Calculated properties

crystal, space group, case, theory, remark, result
Na2NiO2, Immm, -0.5% biaxial strain in the (100) plane, MACE-MPA-0 (machine-learned potential), -, "energy relative to the unstrained cell 0.259 meV/atom; mean in-plane stress, positive in tension -0.627 GPa"
Sr4PdAu3, Pmm2, -0.75% uniaxial strain along [001], MACE-MPA-0 (machine-learned potential), -, "energy relative to the unstrained cell 0.222 meV/atom; uniaxial stress, positive in tension -0.321 GPa"
Si2GeSn, Pmm2, "+4.5% biaxial strain in the (001) plane, other dimensions held", GFN1-xTB (tight binding), -, "energy relative to the unstrained cell 45.51 meV/atom; mean in-plane stress, positive in tension 5.839 GPa"
chalcopyrite TlCuTe2, -, applied [100]–[001] shear of +3.38%, MACE-MPA-0 (machine-learned potential), -, energy relative to the unstrained cell 1.796 meV/atom; shear stress 0.526 GPa
GaB3N2P2, -, "2D sheet, uniaxial strain of +2% in the sheet plane, transverse to the shortest primitive vector", PBEsol, -, "energy relative to the unstrained cell 4.628 meV/atom; uniaxial stress, positive in tension 3.703 N/m"
Ti5VC6, "C2/m, no. 12", (100) in-plane biaxial strain of -0.75%, MACE-MPA-0 (machine-learned potential), -, "energy relative to the unstrained cell 2.058 meV/atom; mean in-plane stress, positive in tension -4.477 GPa"
ZnCd3S2Te2, "R3m, no. 160", "+1% (0001) biaxial strain, out-of-plane dimension fixed", optB88-vdW, -, "energy relative to the unstrained cell 2.002 meV/atom; mean in-plane stress, positive in tension 1.013 GPa"
NiB4, "R-3m, no. 166", (0001) in-plane biaxial strain of -1.6%, PET-OMat-S (machine-learned potential), -, "energy relative to the unstrained cell 4.587 meV/atom; mean in-plane stress, positive in tension -6.700 GPa"
LuLaO3, "P3m1, no. 156", "uniaxial strain ∥ [11-20]: +1.5%, transverse dimensions constant", PET-OMAD-S (machine-learned potential), doubtful: it relaxed to a cell whose proportions differ from the given one's by over 8%, "energy relative to the unstrained cell 2.966 meV/atom; uniaxial stress, positive in tension 4.779 GPa"
Pb4STe3, "P4/mmm, no. 123", +1% [001] uniaxial strain, PET-OMat-S (machine-learned potential), -, "energy relative to the unstrained cell 0.919 meV/atom; uniaxial stress, positive in tension 0.861 GPa"
CdZn3Mg4Se8, "C2, no. 5", +4.5% [001] uniaxial strain, MACE-MPA-0 (machine-learned potential), -, "energy relative to the unstrained cell 7.925 meV/atom; uniaxial stress, positive in tension 2.140 GPa"
LaAlS3, R-3c, "+3% uniaxial strain along [1-100], other dimensions held", PBEsol, -, "energy relative to the unstrained cell 7.008 meV/atom; uniaxial stress, positive in tension 3.613 GPa"
AlIn5As2P4, "P1, no. 1", (010) in-plane biaxial strain of -0.5%, PET-OMAD-S+D3(BJ) (machine-learned potential), -, "energy relative to the unstrained cell 0.397 meV/atom; mean in-plane stress, positive in tension -0.518 GPa"
TiHfSr3O7, "I4mm, no. 107", (110) in-plane biaxial strain of +0.75%, PBEsol, -, "energy relative to the unstrained cell 1.214 meV/atom; mean in-plane stress, positive in tension 2.045 GPa"
CO2-III, -, "+2.25% (010) biaxial strain, out-of-plane dimension fixed", PBEsol+D3, -, "energy relative to the unstrained cell 1.215 meV/atom; mean in-plane stress, positive in tension 0.624 GPa"
monoclinic Cu2SiS3, "Cc, no. 9", (001) in-plane biaxial strain of +1.5%, PET-OMat-S+D3(BJ) (machine-learned potential), -, "energy relative to the unstrained cell 3.866 meV/atom; mean in-plane stress, positive in tension 2.442 GPa"
PtLi7, Fm-3m, +1% biaxial strain in the (001) plane, r2SCAN, -, "energy relative to the unstrained cell 0.242 meV/atom; mean in-plane stress, positive in tension 0.248 GPa"
Ti3Co2NiSi3, Cm, "+1.5% biaxial strain in the (001) plane, other dimensions held", SevenNet-0 (machine-learned potential), -, "energy relative to the unstrained cell 6.927 meV/atom; mean in-plane stress, positive in tension 4.891 GPa"
TaP, "I41md, no. 109", -0.8% [110] uniaxial strain, OFR2, -, "energy relative to the unstrained cell 1.269 meV/atom; uniaxial stress, positive in tension -3.145 GPa"
Sn2MgSrSe4, "Cmmm, no. 65", (100) in-plane biaxial strain of +1.5%, PET-OMAD-S (machine-learned potential), -, "energy relative to the unstrained cell 3.493 meV/atom; mean in-plane stress, positive in tension 1.420 GPa"
BiOF, "R-3m, no. 166", applied [1-100]–[0001] shear of +4.5%, r2SCAN+D3(BJ), -, energy relative to the unstrained cell 3.346 meV/atom; shear stress 1.570 GPa
Mn4WNb, "P-3m1, no. 164", (0001) in-plane biaxial strain of +2%, PET-MAD-S 1.6 (machine-learned potential), -, "energy relative to the unstrained cell 9.661 meV/atom; mean in-plane stress, positive in tension 5.626 GPa"
NbAs, "I41md, no. 109", applied [100]–[001] shear of +1.5%, r2SCAN+D3(BJ)-ATM+SOC, -, energy relative to the unstrained cell 0.969 meV/atom; shear stress 1.206 GPa
Pt3SnS3Se5, "Pm, no. 6", (001) in-plane biaxial strain of -1%, r2SCAN+D3(BJ), -, "energy relative to the unstrained cell 2.348 meV/atom; mean in-plane stress, positive in tension -1.733 GPa"
Al4Pd5Y, "P4/mmm, no. 123", -0.75% [100] uniaxial strain, r2SCAN+SOC, "doubtful: the k-mesh, or the interpolation on it, may be too coarse", "energy relative to the unstrained cell 0.332 meV/atom; uniaxial stress, positive in tension -0.949 GPa"
MnAl, Pm-3m, +0.75% uniaxial strain along [111], r2SCAN, doubtful, "energy relative to the unstrained cell 0.009 meV/atom; uniaxial stress, positive in tension 1.835 GPa"
CuAu2Y3Mg3, "P-62m, no. 189", (11-20) in-plane biaxial strain of +1.2%, PET-OMat-S (machine-learned potential), -, "energy relative to the unstrained cell 1.397 meV/atom; mean in-plane stress, positive in tension 0.836 GPa"
D03 Fe3Ge, -, (110) in-plane biaxial strain of +1%, MACE-MPA-0 (machine-learned potential), -, "energy relative to the unstrained cell 2.454 meV/atom; mean in-plane stress, positive in tension 3.206 GPa"
Ca3SiO, "Imma, no. 74", (010) in-plane biaxial strain of -1.5%, MACE-MPA-0 (machine-learned potential), -, "energy relative to the unstrained cell 3.694 meV/atom; mean in-plane stress, positive in tension -1.880 GPa"
Cd3Hg2S5, Imm2, +0.75% biaxial strain in the (001) plane, CHGNet 0.3.0+D3(BJ) (machine-learned potential), -, "energy relative to the unstrained cell 0.267 meV/atom; mean in-plane stress, positive in tension 0.231 GPa"
BeHg3S4, P-43m, "+2.4% biaxial strain in the (001) plane, other dimensions held", r2SCAN, -, "energy relative to the unstrained cell 10.70 meV/atom; mean in-plane stress, positive in tension 3.080 GPa"
36H-SiC, -, (0001) in-plane biaxial strain of +0.5%, Vashishta (force field), -, "energy relative to the unstrained cell 0.723 meV/atom; mean in-plane stress, positive in tension 2.223 GPa"